compound	space group	case	theory	remark	result
orthorhombic ZrTa$_3$Ga$_2$ intermetallic	Fmm2, orthorhombic	(110) facet, 4.5 Å slab	BEEF-vdW	-	density of states N(E) averaged over approximately E$_F$ ± 0.2 eV 0.811 states/eV per atom
FeCo2B	Pnma	(010) surface, 6.5 Å film	HSE06	-	density of states N(E) averaged over approximately E$_F$ ± 0.2 eV 0.257 states/eV per atom; spin polarization near the Fermi level -7.47 %; maximum atom-resolved spin moment 3.016 Bohr magnetons
CaCu8As4	I4/m	(101) surface, 3.6 Å film	r²SCAN+rVV10	-	density of states N(E) averaged over approximately E$_F$ ± 0.2 eV 0.526 states/eV per atom
orthorhombic platinum nickel phosphide Pt$_6$Ni$_5$P	Immm, orthorhombic	(001) facet, 17.2 Å slab	HSE12s	doubtful: the run may have ended in a false, metastable or unconverged electronic or spin state	density of states N(E) averaged over approximately E$_F$ ± 0.2 eV 0.272 states/eV per atom; spin polarization near the Fermi level -8.27 %; maximum atom-resolved spin moment 1.682 Bohr magnetons
La$_2$Pd$_6$Al intermetallic	-	thin film exposing the (10$\bar{1}$0) face, film thickness ~10 Å, plane indexed on the ordered lattice, Lu replacing the outermost La atoms	LDA	-	density of states N(E) averaged over approximately E$_F$ ± 0.2 eV 0.381 states/eV per atom
BaCuSe2	P4/nmm	(100) surface, 9.1 Å film	r²SCAN	doubtful	density of states N(E) averaged over approximately E$_F$ ± 0.2 eV 0.466 states/eV per atom
tetragonal VPd$_3$Cu$_2$ intermetallic	P4/mmm, tetragonal	(101) facet, 13.2 Å slab	LDA	-	density of states N(E) averaged over approximately E$_F$ ± 0.2 eV 0.735 states/eV per atom
Sc4PtCu2Al	R-3m	-	r²SCAN+SOC	-	density of states N(E) averaged over approximately E$_F$ ± 0.2 eV 0.657 states/eV per atom